[r2SCAN on HSE06 geometries] monoclinic zirconium(IV) oxide (#14), Cl(O)-Sc(Zr) complex, charge -1, spin 1/2, on the O site with 3 Zr at a mean 2.09 Å, about C1 symmetry, nucleus: Zr with 6 O at 2.11 to 2.28 Å and 1 Cl at 2.44 Å, with the most spin (remark: hardly checked against measurements for such a metal; the orbital term is left out, and may be large; the isotropic part lacks core polarization; in a test radical the isotropic part was over 25% off the all-electron value): axial ⁹¹Zr hyperfine coupling b (A∥ = a + 2b) = -8.48 MHz
[r2SCAN on HSE06 geometries] HfZrO4 (Pc), Mg on Hf's site next to Ta on Hf's site, polar orthorhombic phase, Hf and Zr in alternate (001) planes, charge -2, spin 1/2, about C1 symmetry, nucleus: Zr with 7 O at 2.04 to 2.27 Å, 3.41 Å from the atom with the most spin (remark: hardly checked against measurements for such a metal; the isotropic part lacks core polarization; in a test radical the isotropic part was over 25% off the all-electron value): axial ⁹¹Zr hyperfine coupling b (A∥ = a + 2b) = -0.74 MHz